We ran rev-vdW-DF2 on AlH(CH₃)* on Al₃Ti(110) (Al-terminated) with 10.0 Cl per nm² pre-adsorbed (surface cell area 1.4 nm²) (remark: the surface itself rearranges; the layer rearranges into a lower form than its reference; an adsorbed state may be short-lived; may include a further rebuilding of the surface) and found that its internal Al-C bond length of the adsorbate is 1.95 Å, its internal C-H bond length of the adsorbate is 1.10 Å and its internal Al-H bond length of the adsorbate is 1.58 Å.